Calculated properties

| compound | case | theory | shortest In-O distance (centre to ligand) [Å] | longest In-O distance (centre to ligand) [Å] | intrinsic atomic orbital charge on the central In [e] | Bader charge on the central In [e] |
|---|---|---|---|---|---|---|
| gaseous In(hfac)3 | hfac: hexafluoroacetylacetonato | PBE0-D3(BJ) | 2.135 | 2.138 | 1.39 | 2.11 |